DFT results

When [Bi(HSO4)(H2O)7]²⁺ in aqueous solution (dodecahedral, singlet, ligand bound by 1 sulfuryl O, protonated at sulfuryl O; ligand, in any protonation state: sulfate) is calculated with B3LYP-D4/C-PCM with 12 explicit outer waters, the mean Bi–O_sulfuryl distance is 2.585 Å, the mean Bi–O(H2O) bond length is 2.529 Å, the no. of H-bonds donated to outer H₂O is 13 and the number of H-bonds accepted from outer-shell waters is 4.